## Pt3S8Ta2 in Pbam, no. 55, neutral V_S, S-rich environment, lattice site 4h, frac. coords 0.07 0.37 0.5
DFT-r2SCAN results
formation energy E_f: 2.33 eV

## LaRbS4Si in Pnma, no. 62, neutral V_Rb, Rb-rich limit
r²SCAN+rVV10 results
formation energy E_f: 4.57 eV

## Sn5Te7 in P-3m1, neutral Sn vacancy, site 1a at 0 0 0, Sn-rich
r²SCAN+rVV10 results
formation energy E_f: 0.77 eV

## rhombohedral Sb2Se3, neutral V_Se, Wyckoff position 6c at (0, 0, 0.22), Se-rich limit
r²SCAN+rVV10 results
formation energy E_f: 1.59 eV

## Ba5Ga5Sn in P-6m2, neutral Sn vacancy, Sn-rich
DFT-r2SCAN results
formation energy E_f: 2.48 eV

## Sr6YFe(BO3)6 in R-3, neutral Sr vacancy, Sr-rich
r²SCAN+U results
formation energy E_f: 10.11 eV

## B3Ru2 in P6_3/mmc, no. 194, neutral V_Ru, Ru-rich limit
DFT-r2SCAN results
formation energy E_f: 3.90 eV

## β′-As2Te3, neutral V_As, 2e site (0.39, 0.25, 0.21), under As-rich conditions
r²SCAN+rVV10 results
formation energy E_f: 0.48 eV